r²SCAN predicts that tungsten incorporated on the chromium sublattice in Ba3Cr2O8 (space group R-3m, #166) (1/4 substitution) (remark: doubtful: it includes the strain energy of another functional's geometry) has a substitutional energy of -1.29 eV. PBEsol gives the (110) surface of Rh8Al (space group I4/mmm) (5.7 Å film) a surface energy γ of 2.60 J m-2. PBEsol gives a neutral cobalt vacancy in Co2Ni3Al5 (space group P4/mmm, #123) (40-atom supercell) a DOS near EF (about ±0.4 eV) of 0.511 states/eV per atom, a spin polarisation near the Fermi level of 0.28 %, a net spin magnetisation per cell of 0.222 Bohr magnetons and a largest single-site spin moment (m_max) of 0.097 Bohr magnetons. LDA gives molybdenum incorporated on the tantalum sublattice (site 2 of 2) in LuScTa2O8 (space group P2, #3) (1/4 substitution) a net spin magnetisation per cell of 1 Bohr magnetons and a largest single-site spin moment (m_max) of 0.746 Bohr magnetons. WC gives ZrTaNb4N6 (space group P3m1, #156) a DOS near EF (about ±0.4 eV) of 0.253 states/eV per atom. r²SCAN gives a Fe6Co2N(1 0 1) slab (space group I4/mmm, #139) (4.1 Å slab) a mean NN distance of 2.039 Å, a slab thickness between the outermost nuclei of 2.831 Å and a smallest interatomic separation of 1.931 Å. PET-OMAD-S (machine-learned potential) gives LaIr2Ga2 (space group P4/nmm, #129) a min. optical phonon freq. at Γ (imag. as negative) of 27.28 cm-1. r2SCAN+rVV10 gives a NbCr(1 1 0) slab (space group Pm-3m, #221) (8.7 Å slab) a workfunction of 4.64 eV. OFR2 predicts that indium incorporated on the manganese sublattice in Cs2MnBr6 (space group Fm-3m, #225) (1/4 substitution) (remark: doubtful: the moment doesn't fit the electron count, so bands are partly filled on this k-mesh) has a net spin magnetisation per cell of 9.684 Bohr magnetons and a largest single-site spin moment (m_max) of 3.041 Bohr magnetons. r²SCAN gives a neutral chlorine vacancy in K3InCl6 (space group R-3, #148) (30-atom supercell) a net spin magnetisation per cell of 1 Bohr magnetons and a largest single-site spin moment (m_max) of 0.296 Bohr magnetons. TASK predicts that a two-dimensional crystal of SbSeCl (space group P3m1, #156) (1L nanosheet) (remark: doubtful) has a VBM depth below vacuum of 6.01 eV. HSE12 gives Na10Pd5S9O (space group Cm, #8) (dopants on nearby sites) a calculated largest energy gap near the Fermi level of 2.492 eV and a calculated ε(lowest unoccupied) − ε(highest occupied) of 2.492 eV. SevenNet-l3i5 (machine-learned potential) gives a neutral fluorine vacancy (site 1 of 3) in monoclinic Na3AlF6 (relative to the pure elements, supercell of 40 atoms) a formation enthalpy of 5.16 eV. AM05 gives Nb substituting for Ti (site 2 of 2) in HfZrTi2N4 (space group P4mm) (1 in 8) a DOS near EF (about ±0.4 eV) of 0.392 states/eV per atom. DD-RSH-CAM gives K2O (space group P42/mnm) a calculated band gap of 3.08 eV. r2SCAN+rVV10+SOC predicts that a two-dimensional crystal of Hf2Ti2SnS10 (space group C2/m, #12) (number of layers: 2) has a conduction band minimum below the vacuum level of 5.74 eV. HSE06 gives Y3ScO6 (space group R-3, #148) a calculated largest energy gap near the Fermi level of 6.199 eV and a calculated ε(lowest unoccupied) − ε(highest occupied) of 6.199 eV. PBEsol predicts that Na2SrO2 (space group P-3m1, #164) has a calculated lowest direct band-gap energy E_dir of 2.725 eV. HISS predicts that a MgPd2(1 0 0) slab (space group Pnma, #62) (10.9 Å slab) has a workfunction of 4.34 eV. r²SCAN predicts that CaMg4Ge3 (space group P4/mmm, #123) has a volume of 21.8 A^3/atom. PBEsol predicts that W4Ni9 (space group R-3m, #166) has a C33 of 512.5 GPa, a C44 of 87.45 GPa, a Hill-averaged Poisson ratio of 0.328, a longitudinal wave velocity of the polycrystalline aggregate of 5.590 km s⁻¹, a transverse elastic wave velocity in the polycrystal of 2.826 km s⁻¹ and a Debye temperature from elastic constants of 414.2 K. WC gives the (110) surface of CdZnS2 (space group Pna21) (10.3 Å film) (remark: doubtful: it includes the strain energy of another functional's geometry) a surface energy γ of 0.77 J m-2. r2SCAN+D3(BJ) predicts that the (100) surface of BaCu2P2 (space group P4/nmm) (4.2 Å film) has a workfunction of 3.15 eV. r²SCAN predicts that a neutral As vacancy in Al2PAs (space group R-3m) (32-atom cell, from the pure elements) has a formation enthalpy of 1.03 eV. SG4 gives RuRh2NiAl4 (space group P4mm) a DOS near EF (about ±0.2 eV) of 0.274 states/eV per atom. HSE06 predicts that ruthenium incorporated on the germanium sublattice in Hf3Ge2 (space group P4/mbm, #127) (1/12 substitution) has a DOS near EF (about ±0.4 eV) of 0.503 states/eV per atom. vdW-DF2 predicts that a LaZn3Si(1 0 0) slab (space group I4mm, #107) (8.3 Å slab) has a calculated band gap of 0.00 eV. PET-MAD-S 1.6 (machine-learned potential) gives W substituting for Sr (site 1 of 2) in LiSr3Ru2O9 (space group P-3) (1 in 9) (remark: doubtful: the cell's symmetry or starting geometry may have kept it from a lower structure) a substitutional energy of 5.34 eV. r²SCAN gives HfFePtAl (space group F-43m, #216) a total magnetic moment per atom of 0.25 Bohr magnetons per atom. HSE06 gives a CuZrF6(1 0 0) slab (space group C2/m, #12) (8.6 Å slab) (remark: doubtful) a surface energy γ of 0.64 J m-2. HSE06 predicts that a neutral magnesium antisite on the hafnium site in MgHfO3 (space group R-3, #148) (relative to the pure elements, supercell of 70 atoms) (remark: doubtful: it includes the strain energy of another functional's geometry) has a formation enthalpy of 8.88 eV. PBEsol gives a Lu2Te3(11-20) slab (space group R-3, #148) (7.3 Å slab) a conduction band minimum below the vacuum level of 4.01 eV.